C54 titanium disilicide in Fddd by PBEsol => average DOS within approximately ±0.2 eV of the Fermi level 0.376 states/eV per atom
TaAl3, (100) film, about 8 Å thick by PBEsol => average DOS within approximately ±0.2 eV of the Fermi level 0.515 states/eV per atom
cobalt aluminide in R-3m by LDA => average DOS within approximately ±0.2 eV of the Fermi level 1.031 states/eV per atom, average band velocity magnitude at EF 3.210 10⁵ m/s, spin polarization near the Fermi level -12.02 %, largest on-site spin moment 0.471 μ_B
C₂NbSi(11-20) surface in P3m1, 8.0 Å thick by optB88-vdW => average DOS within approximately ±0.2 eV of the Fermi level 0.336 states/eV per atom
L12 In₃Sc by LDA => average DOS within approximately ±0.2 eV of the Fermi level 0.490 states/eV per atom
fcc aluminum(111) surface, 16.3 Å thick by r2SCAN => average DOS within approximately ±0.2 eV of the Fermi level 0.402 states/eV per atom
CoNiCu in Imm2, (010) surface, 7.2 Å film by r2SCAN => average DOS within approximately ±0.2 eV of the Fermi level 0.764 states/eV per atom, spin polarization near the Fermi level -58.67 %, largest on-site spin moment 2.036 μ_B
Ag₃Pt(111) surface in Pm-3m, 4.6 Å thick by PBE (remark: doubtful) => average DOS within approximately ±0.2 eV of the Fermi level 0.360 states/eV per atom
ClPPbTa in P3m1 by PBE+D3(BJ) => average DOS within approximately ±0.2 eV of the Fermi level 0.355 states/eV per atom, C11 139.9 GPa, C12 40.96 GPa, C13 7.71 GPa, C33 62.62 GPa, C44 -4.74 GPa
HfN₃Ti₂(001) surface in Immm, 13.7 Å thick by PBEsol => average DOS within approximately ±0.2 eV of the Fermi level 0.364 states/eV per atom
AgCuSn in I4/mmm by PBEsol => average DOS within approximately ±0.2 eV of the Fermi level 0.338 states/eV per atom
NiPtSi₂(010) surface in Pmn2₁, 5.4 Å thick by r2SCAN => average DOS within approximately ±0.2 eV of the Fermi level 0.594 states/eV per atom